DFT results

Crystal & Symmetry & Case & Functional & Cell volume per atom [Å3/atom] \\
\hline
InSnAg4 & #146 & 8 GPa & PBE & 18 \\
NiFeB2 & #38 & (001) biaxial strain, ε = -1.2% & MACE-MPA-0 (machine-learned potential) & 8 \\
Ti3ZrSi8 & #21 & - & PET-OMat-S (machine-learned potential) & 15 \\
Ge5Si3 & #25 & - & PBEsol & 22 \\
H2Mg2SiO5 & #44 & (001) biaxial strain, ε = +1% & PBEsol & 12 \\
K3NaTe2O6 & P-3 & -1.2% biaxial strain in the (0001) plane & r2SCAN+D4 & 18 \\
VHf2N3 & #11 & spin-restricted & PBEsol & 10 \\
CuCa2SbO4 & #123 & - & MACE-MPA-0 (machine-learned potential) & 14 \\
SnCdSe2 & #187 & - & r2SCAN+rVV10 & 34 \\
TiGe & #216 & - & PBEsol+SOC & 24 \\
CdPbS2 & #140 & 4.5 GPa & r²SCAN & 21 \\
CdAu2Pt2Ge & #187 & 3 GPa & PET-OMat-S (machine-learned potential) & 17 \\